Computed values

(011)-oriented CsB3O5 surface in P212121, top layer O, then CsB, from the bulk band edges by HSE → E_vac − E_CBM 0.27 eV
Ba2In2O5 in Ima2, neutral Ba vacancy, Ba-rich by r²SCAN → formation energy 8.14 eV
Ba2LaNbO6 in C2/m by r²SCAN → enthalpy of formation -3.30 eV/atom
Cr0.881Mo0.119Si2 in P6222, randomly substituted solid solution by HSE → energy separation between the VBM and the lowest conduction band at the K point 1.54 eV
HfZrO4 in Pc, substitutional Ta impurity at the Hf site next to a substitutional La impurity at the Hf site, atomically ordered alloy by HSE (remark: the host may rearrange around La_Hf–Ta_Hf(+2); shallow levels aren't counted) → highest charge state in which the defect is stable 2 e
La3BO3N2 in Pnma, B vacancy by HSE → charge-state transition level (+3/+2) referenced to the VBM 0.88 eV, charge-state transition level (+3/+2) under the CBM 1.27 eV, charge-state transition level (+2/+1) referenced to the VBM 1.26 eV, charge-state transition level (+2/+1) under the CBM 0.89 eV, charge-state transition level (+1/0) referenced to the VBM 1.52 eV, charge-state transition level (+1/0) under the CBM 0.63 eV
Ba3Al(BO3)3 in R-3, B on Al's site, site 3a at 0 0 0 by r2SCAN with HSE06 band edges (remark: further charges may be stable) → full width at half maximum of the emission band at 300 K for hole capture at charge -1 1.00 eV
(001)-oriented TmFe2Si2 surface in I4/mmm, top layer half a plane of Tm, then Si by r²SCAN → γ_surf 2.20 J m⁻²
wurtzite ZnO, Mg at an interstitial site by HSE (remark: further charges may be stable) → charge-state transition level (+2/+1) referenced to the VBM 2.40 eV, charge-state transition level (+2/+1) under the CBM 0.13 eV, charge-state transition level (+1/0) under the CBM 0.03 eV
(100)-oriented L21 ScAu2In surface, top layer 2 Au, then ScIn by r²SCAN → workfunction 4.66 eV
InAsSe3 in Cmc21, (150) surface, ending in Se over AsSe, from the bulk band edges by HSE → E_vac − E_CBM 4.43 eV
Si3N4 in P63/m, Li migration by the interstitial mechanism, β-phase, charge +1 by r²SCAN → energy barrier for migration along [0 0 1] 0.03 eV